According to HSE06 on r2SCAN geometries, Al interstitial in a-Nb₂O₅ (EF at midgap) (remark: not checked against measurements; a learned potential made the glass) has a stable charge state q of 3 e. At the r2SCAN+rVV10 on r2SCAN geometries level, an extra Cd atom in amorphous Al2O3 (Fermi level at mid-gap) (remark: not checked against measurements; a learned potential made the glass) shows a stable charge state q of 2 e. According to PBEsol on r2SCAN geometries, an extra Al atom in amorphous Si2N2O (Fermi level at mid-gap) (remark: not checked against measurements; a learned potential made the glass; the guest binds to a flaw of the glass in some cells; this method may prefer other sites) has a stable charge state q of 1 e. At the r²SCAN level, an extra Y atom in organosilicate glass (SiCOH) with two methyl groups to three Si (Fermi level at mid-gap) (remark: not checked against measurements; the glass is a bond-switching model; a higher charge may be more stable) shows a stable charge state q of 1 e. According to r2SCAN+rVV10 on r2SCAN geometries, an extra Cu atom in amorphous TeO2 (Fermi level at mid-gap) (remark: not checked against measurements; a learned potential made the glass) has a stable charge state q of 1 e. According to HSE06 on r2SCAN geometries, N on As's site at the As core of the Lomer edge dislocation in GaAs (F-43m) (Burgers vector 1/2⟨110⟩, line along ⟨110⟩, glide plane (001), core structure: 5/7 ring, one defect per 16.0 Å of line) (remark: not checked against measurements; the crystal between the cell's cores is strongly sheared) has a stable q (core site, EF 47% of the way from VBM to CBM) of 0.00 e and an equilibrium charge state q in the bulk for EF = E_VBM + 47% of Eg of 0.00 e. At the r2SCAN+rVV10 on r2SCAN geometries level, Na interstitial in a-La₂Si₂O₇ (EF at midgap) (remark: not checked against measurements; a learned potential made the glass) shows a stable charge state q of 1 e. At the r2SCAN+rVV10 on r2SCAN geometries level, Li interstitial in a-SnO₂ (EF at midgap) (remark: not checked against measurements; a learned potential made the glass) shows a stable charge state q of 1 e.